formula  space group  case  theory  remark  result  lab value
4H(b)-Se2Ta  -  In-for-Ta substitution (In_Ta) (site 1 of 2), 1 in 16  r²SCAN  doubtful: the cells may differ in a second way, such as a distortion that only some of them made, so their differences needn't come from the stated change  density of states N(E) averaged over approximately EF ± 0.4 eV 0.470 states/eV per atom  -
cubic HfS2  No. 227  neutral S vacancy (V_S), 24-atom cell  r²SCAN  -  computed widest DOS gap near the Fermi level EF 1.320 eV; computed HOMO-LUMO energy gap ΔEHL 0.000 eV  undoped HfS2 (P-3m1): band gap 1.9 eV
rhombohedral As2CaGe2  No. 166  two-dimensional (2D) nanosheet, 2 layers  LDA  -  electron affinity (EA) 4.0 eV  -
tetragonal SScZr  No. 129  -  r²SCAN  -  atomic volume 20 Å³/atom  -
cubic Pt4Sr3Zn4  No. 217  Ba-for-Sr substitution (Ba_Sr), 8.33% Ba  HSE06  -  density of states N(E) averaged over approximately EF ± 0.4 eV 0.308 states/eV per atom  -
orthorhombic HfNiRu5Zn  No. 38  -  PBEsol  -  density of states N(E) averaged over approximately EF ± 0.4 eV 1.079 states/eV per atom; polycrystalline shear modulus in the Voigt-Reuss-Hill approximation 75.64 GPa; Hill-averaged Young's modulus 205.5 GPa; frequency of the highest optical mode at Γ in the computed cell 249.2 cm-1; energy of mixing ΔE_mix (reference states: HfNi6Zn and HfRu6Zn, both in space group P-6m2) 17.24 meV per atom; Poisson's ratio νH in the Hill approximation 0.358  -
orthorhombic GaMg2N4Sb  No. 26  -  HSE06  -  direction-averaged hole mass mh (harmonic mean) 1.380 mₑ  -
Ba2InO3Cl  P4/nmm  (100) surface, 4.2 Å film  vdW-DF  -  computed lowest direct band-gap energy E_dir 1.956 eV  -